When Hf on Ga's site in ZnInGaO4 in R3m (ordered model, charge +1) is calculated with PBEsol (remark: its small supercell probably lowers the symmetry), the Hf–O distance to the 3 nearest O neighbors is 1.97 Å, the force constant k of the Hf–O stretch (3 nearest O atoms) is 15.7 eV/Å², the 4th to 5th shortest Hf–O interatomic distance is 2.05 Å and the k_stretch(Hf–O) for the 4th–5th nearest O is 7.8 eV/Å².

When the band of the bend of CH bonded to two C and Hf (the 6th highest in wavenumber of 6 such; 3 modes per cell) at the reacting site after the step O-H* + HfCp(NMe2)3 → O-Hf(C5H5)(NMe2)2* + HNMe2 on low-cristobalite SiO₂(101) (single-silanol coverage: 4.9 nm⁻²) (cell area 1.6 nm²) is calculated with r2SCAN+rVV10 (remark: such values missed their lab check in r2SCAN+rVV10; the product may have lower forms), the intensity-weighted mean harmonic frequency is 818 1/cm and the harmonic frequency with H replaced by D is 635 1/cm.